Formula  System  Theory  Remark  Ionisation energy minus that of the adsorbate-free film (taken from the bulk valence band edge, mean of both sides) [eV]
a free-standing (101) film of 8 cation layers cut from tetragonal (P42/nmc) HfO2  indexed on a 3.6 × 3.6 × 5.2 Å cell, with 4 H2O taken up on each face per 45 Å² cell  one-shot HSE06 on r2SCAN+rVV10 orbitals and geometries  not checked against measurements; it may have no barrier to the lower form; sensitive to the arrangement of H; only metastable  -1.95